formula  symmetry  system  theory  remark  result
β-trisilicon tetranitride  P6<sub>3</sub>/m  Ca<sub>Si</sub>, -2 charge state, 1 × 10²⁰ defects per cm³, excluding scattering by free carriers, isotropic average  PBEsol (partly with r2SCAN force constants) + T-matrix and Boltzmann transport  the same calculation in r2SCAN missed its lab check on dopants that give free carriers; this method makes the pure crystal's conductivity far too high  LTC at 300 K with the defect modelled solely by its mass difference ΔM 151 W m-1 K-1
4H-carborundum  -  Cl<sub>C</sub>, polytype 4H, site C_h, q = +3, N<sub>def</sub> = 1E20 cm^-3, carrier scattering excluded, direction-averaged  HSE06 (partly with r2SCAN force constants) + T-matrix and Boltzmann transport  the same calculation in r2SCAN missed its lab check on dopants that give free carriers; the defect's scattering is probably a little low; from a small supercell, whose images affect the defect strongly  lattice thermal conductivity κ<sub>L</sub> at 300 K including only the force-constant perturbation of the defect 280 W m-1 K-1
IGZO (ZnInGaO<sub>4</sub>)  R3m  oxygen vacancies, ordered model, O site with 1 Ga and 3 Zn nearest neighbors, neutral defect density 1e20 cm⁻³  PBEsol (partly with r2SCAN force constants) + T-matrix and Boltzmann transport  the same calculation in r2SCAN missed its lab check; the real, disordered material conducts heat much less well; a lower structure may have been missed; this charge state may not be the stable one  300 K lattice thermal conductivity k<sub>⊥c</sub> 18.4 W m-1 K-1; phonon thermal conductivity parallel to the c-axis at T = 300 K 14.2 W m-1 K-1
wurtzite aluminium nitride  P6<sub>3</sub>mc  Li<sub>i</sub>, +1 charge state, 1 × 10²⁰ defects per cm³, excluding scattering by free carriers, isotropic average  r2SCAN + T-matrix and Boltzmann transport  this method missed its lab check on dopants that give free carriers; the defect's scattering is probably a little low  κ<sub>L</sub> (300 K, massless defect, IFC perturbation only) 255 W m-1 K-1
diamond (carbon)  -  In<sub>C</sub>, +1 charge state with 2 unpaired e⁻, excluding scattering by free carriers  HSE06 (partly with r2SCAN force constants) + T-matrix and Boltzmann transport  the same calculation in r2SCAN missed its lab check on dopants that give free carriers; leaves out scattering by the defect's spin or reorientation; rough, as its spin state depends on the k-points  κ<sub>lat</sub>(300 K) at a defect concentration of 1×10¹⁷ cm⁻³ 2560 W m-1 K-1; lattice component of the thermal conductivity at 300 K with 1 × 10¹⁸ defects per cm³ 2270 W m-1 K-1; κ<sub>ph</sub> (T = 300 K, n<sub>def</sub> = 1 × 10¹⁹ cm⁻³) 1340 W m-1 K-1; lattice thermal conductivity κ<sub>L</sub> (300 K, 1e20 defects/cm³) 395 W m-1 K-1
wurtzite beryllium monoxide  P6<sub>3</sub>mc  Ge<sub>Be</sub>, uncharged defects at 1E20/cm3, mean over crystal directions  r2SCAN + T-matrix and Boltzmann transport  this method missed its lab check  κ<sub>L</sub> (300 K, boundary MFP 20 nm) 39.7 W m-1 K-1; κ<sub>L</sub> (300 K, boundary MFP 100 nm) 75.8 W m-1 K-1; κ<sub>L</sub> (300 K, boundary MFP 1000 nm) 103 W m-1 K-1
baddeleyite (zirconium(IV) oxide)  -  In<sub>Zr</sub>, -1 charge state, 1 × 10²⁰ defects per cm³, excluding scattering by free carriers, isotropic average  HSE06 (partly with r2SCAN force constants) + T-matrix and Boltzmann transport  the same calculation in r2SCAN missed its lab check on dopants that give free carriers; the defect's scattering is probably a little low; the host's anharmonic force constants fit less well than usual  κ<sub>L</sub> (300 K, boundary MFP 20 nm) 4.85 W m-1 K-1; κ<sub>L</sub> (300 K, boundary MFP 100 nm) 7.13 W m-1 K-1; κ<sub>L</sub> (300 K, boundary MFP 1000 nm) 9.49 W m-1 K-1